Computed values

DFT (r2SCAN) predicts that cleavage through a sheet of Zn on Cu sites in the (100) plane of cubic copper (space group #225) (1 Zn per 4 primitive in-plane unit cells (planar density 3.92 × 10¹⁴ cm⁻²), electrically neutral cell, fracture plane between layers initially 1.79 Å apart) has a rigid-body separation energy E_sep at a crack opening of 2.2 Å of 3.014 J/m2 and an ideal work of separation (rigid, fully separated) of 3.344 J/m2.

DFT (r2SCAN) predicts that cleavage through a sheet of Al on Ga sites in the (10-10) plane of hexagonal gallium nitride (space group #186) (wurtzite phase, Al areal density 1.51 nm⁻², i.e. 1 per 4 in-plane primitive cells, no net charge, cleavage between atomic layers separated by 1.84 Å, mixed Ga/N termination on each side) has an ideal work of separation (rigid, fully separated) of 4.891 J/m2.

DFT (r2SCAN) predicts that cleavage on the (110) plane of AlP (space group F-43m) (cut between atomic planes 1.94 Å apart, with Al and P outermost on both sides) has a rigid-body separation energy E_sep at a crack opening of 1.05 Å of 1.722 J/m2, a rigid-body separation energy E_sep at a crack opening of 1.4 Å of 2.246 J/m2, a rigid-body separation energy E_sep at a crack opening of 1.9 Å of 2.719 J/m2, a rigid-body separation energy E_sep at a crack opening of 2.6 Å of 3.014 J/m2, a rigid-body separation energy E_sep at a crack opening of 3.6 Å of 3.134 J/m2 and an ideal work of separation (rigid, fully separated) of 3.172 J/m2.

DFT (r2SCAN) predicts that cleavage through a sheet of interstitial H in the (01-12) plane of rhombohedral alumina (space group #167) (corundum-structured, H coverage of the cleavage plane 1 per primitive (1×1) cell or 4.1 nm⁻², uncharged cell, cleaved at a 1.35 Å gap between atomic layers, O as the outer layer of each face) has a rigid-body separation energy E_sep at a crack opening of 0.25 Å of 0.520 J/m2, a rigid-body separation energy E_sep at a crack opening of 0.39 Å of 1.019 J/m2, a rigid-body separation energy E_sep at a crack opening of 0.45 Å of 1.239 J/m2, a rigid-body separation energy E_sep at a crack opening of 0.65 Å of 1.931 J/m2, a rigid-body separation energy E_sep at a crack opening of 0.9 Å of 2.631 J/m2 and a rigid-body separation energy E_sep at a crack opening of 1.4 Å of 3.477 J/m2.

DFT (r2SCAN) gives cleavage on the (01-12) plane of trigonal Pd2Al3 (space group #164) (Ni2Al3-type, both surfaces terminated by Pd and Al, cut at an interlayer spacing of 1.93 Å) (remark: the indices depend on the axes' setting, which may be turned 180° about c from the usual one) a rigid-body separation energy E_sep at a crack opening of 0.15 Å of 0.095 J/m2, a rigid-body separation energy E_sep at a crack opening of 0.3 Å of 0.326 J/m2, a rigid-body separation energy E_sep at a crack opening of 0.45 Å of 0.630 J/m2, a rigid-body separation energy E_sep at a crack opening of 0.6 Å of 0.962 J/m2, a rigid-body separation energy E_sep at a crack opening of 0.8 Å of 1.400 J/m2 and a rigid-body separation energy E_sep at a crack opening of 1.05 Å of 1.890 J/m2.

DFT (r2SCAN) gives cleavage through a sheet of Ag on Ru sites in the (0001) plane of hexagonal ruthenium (space group #194) (1 Ag per 4 primitive in-plane unit cells (planar density 3.95 × 10¹⁴ cm⁻²), electrically neutral cell, fracture plane between layers initially 2.13 Å apart) a rigid-body separation energy E_sep at a crack opening of 0.25 Å of 0.419 J/m2, a rigid-body separation energy E_sep at a crack opening of 0.45 Å of 1.037 J/m2, a rigid-body separation energy E_sep at a crack opening of 0.53 Å of 1.303 J/m2, a rigid-body separation energy E_sep at a crack opening of 0.65 Å of 1.699 J/m2, a rigid-body separation energy E_sep at a crack opening of 0.9 Å of 2.470 J/m2 and a rigid-body separation energy E_sep at a crack opening of 1.4 Å of 3.627 J/m2.

DFT (PBEsol) gives cleavage through a sheet of Hf on Co sites in the (0001) plane of hexagonal cobalt (space group #194) (1 Hf per 4 primitive in-plane unit cells (planar density 4.78 × 10¹⁴ cm⁻²), electrically neutral cell, fracture plane between layers initially 1.98 Å apart) a rigid-body separation energy E_sep at a crack opening of 2.2 Å of 4.525 J/m2 and an ideal work of separation (rigid, fully separated) of 4.917 J/m2.

DFT (r2SCAN) predicts that cleavage on the (11-20) plane of rhombohedral lithium tantalate (space group #161) (LiNbO3 prototype, corrugated fracture plane with 0.72 Å of interlocking, O termination on both faces) has a rigid-body separation energy E_sep at a crack opening of 1.4 Å of 3.688 J/m2, a rigid-body separation energy E_sep at a crack opening of 1.9 Å of 4.410 J/m2, a rigid-body separation energy E_sep at a crack opening of 2.6 Å of 4.855 J/m2, a rigid-body separation energy E_sep at a crack opening of 3.6 Å of 5.047 J/m2 and an ideal work of separation (rigid, fully separated) of 5.103 J/m2.

DFT (r2SCAN) gives cleavage on the (101) plane of tetragonal titanium aluminide (space group #123) (Strukturbericht L10, cut through an interlayer gap of 1.42 Å, both terminating planes containing Ti and Al) (remark: r2SCAN probably overstates the clean faces' magnetism) a rigid-body separation energy E_sep at a crack opening of 0.15 Å of 0.098 J/m2, a rigid-body separation energy E_sep at a crack opening of 0.3 Å of 0.343 J/m2, a rigid-body separation energy E_sep at a crack opening of 0.45 Å of 0.606 J/m2, a rigid-body separation energy E_sep at a crack opening of 0.6 Å of 0.959 J/m2, a rigid-body separation energy E_sep at a crack opening of 0.69 Å of 1.182 J/m2 and a rigid-body separation energy E_sep at a crack opening of 0.8 Å of 1.456 J/m2.

DFT (r2SCAN) predicts that cleavage on the (110) plane of BaSnO3 (space group Pm-3m) (cubic perovskite structure, a cut that shares one atomic plane's atoms between the two sides, with O outermost on both sides) (remark: this cut was chosen for its relaxed work, and a flat one may break fewer bonds) has a rigid-body separation energy E_sep at a crack opening of 1.05 Å of 2.216 J/m2, a rigid-body separation energy E_sep at a crack opening of 1.4 Å of 2.812 J/m2, a rigid-body separation energy E_sep at a crack opening of 1.9 Å of 3.362 J/m2, a rigid-body separation energy E_sep at a crack opening of 2.6 Å of 3.746 J/m2, a rigid-body separation energy E_sep at a crack opening of 3.6 Å of 3.940 J/m2 and an ideal work of separation (rigid, fully separated) of 4.018 J/m2.

DFT (r2SCAN) gives cleavage on the (100) plane of cubic vanadium carbide (space group #225) (cleaved between atomic layers 2.07 Å apart, each surface terminated by both V and C) a rigid-body separation energy E_sep at a crack opening of 0.15 Å of 0.207 J/m2, a rigid-body separation energy E_sep at a crack opening of 0.3 Å of 0.638 J/m2, a rigid-body separation energy E_sep at a crack opening of 0.36 Å of 0.829 J/m2, a rigid-body separation energy E_sep at a crack opening of 0.45 Å of 1.116 J/m2, a rigid-body separation energy E_sep at a crack opening of 0.6 Å of 1.561 J/m2 and a rigid-body separation energy E_sep at a crack opening of 0.8 Å of 2.053 J/m2.

DFT (r2SCAN) predicts that cleavage on the (111) plane of cubic zinc telluride (space group #216) (interlayer spacing 2.65 Å at the cut, Zn termination on one face and Te on the other) (remark: may depend on the slab's thickness) has an ideal work of separation (rigid, fully separated) of 1.966 J/m2.

DFT (r2SCAN) gives cleavage on the (01-12) plane of Ni2Al3 (space group P-3m1) (D513 structure, cut between atomic planes 1.83 Å apart, with Ni and Al outermost on both sides) (remark: the indices depend on the axes' setting, which may be turned 180° about c from the usual one) a rigid-body separation energy E_sep at a crack opening of 1.4 Å of 3.058 J/m2, a rigid-body separation energy E_sep at a crack opening of 1.9 Å of 3.680 J/m2, a rigid-body separation energy E_sep at a crack opening of 2.6 Å of 4.035 J/m2, a rigid-body separation energy E_sep at a crack opening of 3.6 Å of 4.184 J/m2 and an ideal work of separation (rigid, fully separated) of 4.217 J/m2.

DFT (r2SCAN) gives cleavage through a sheet of Cr on Ta sites in the (10-10) plane of TaN (space group P-6m2) (WC-type structure, 2.95 Cr per nm² or 1 per 4 primitive cells of the plane, neutral cell, cut between atomic planes 1.70 Å apart, with N outermost on one side and Ta on the other) (remark: r2SCAN probably overstates the clean faces' magnetism) a rigid-body separation energy E_sep at a crack opening of 0.25 Å of 0.586 J/m2, a rigid-body separation energy E_sep at a crack opening of 0.45 Å of 1.511 J/m2, a rigid-body separation energy E_sep at a crack opening of 0.52 Å of 1.864 J/m2, a rigid-body separation energy E_sep at a crack opening of 0.65 Å of 2.517 J/m2, a rigid-body separation energy E_sep at a crack opening of 0.9 Å of 3.660 J/m2 and a rigid-body separation energy E_sep at a crack opening of 1.4 Å of 4.964 J/m2.